Simulation summary

Compound, Symmetry, System, Theory, Remark, Phonon frequency at 50% cumulative lattice thermal conductivity [THz], MFP below which phonons contribute 50% of the lattice thermal conductivity [nm]
beta-SiC, -, "chlorine at the carbon position, +3 charge state, 1 × 10²⁰ defects per cm³, at 300 K within the relaxation time approximation, excluding scattering by free carriers", HSE06 (partly with r2SCAN force constants) + T-matrix and Boltzmann transport, "the same calculation in r2SCAN missed its lab check on dopants that give free carriers; the defect's scattering is probably a little low; may not be converged in the phonon mesh; from a small supercell, whose images affect the defect strongly", 2.8, 1300
wurtzite AlN, P63mc, "interstitial O, charge -2, no free-carrier scattering, 1e20 defects/cm³, 300 K, relaxation-time approximation", PBEsol (partly with r2SCAN force constants) + T-matrix and Boltzmann transport, the same calculation in r2SCAN missed its lab check on dopants that give free carriers; the defect's scattering is probably a little low, 3.7, 83
cubic diamond (C), -, "substitutional molybdenum impurity, neutral charge state, spin moment 2 μB, defect density 1×10²⁰ cm⁻³, within the RTA at 300 K", r2SCAN + T-matrix and Boltzmann transport, this method missed its lab check; leaves out scattering by the defect's spin or reorientation, 11, 150
GaN, -, "germanium at the gallium position, +1 charge state, 1 × 10²⁰ defects per cm³, at 300 K within the relaxation time approximation, excluding scattering by free carriers", r2SCAN + T-matrix and Boltzmann transport, this method missed its lab check on dopants that give free carriers; the defect's scattering is probably a little low, 3.0, 500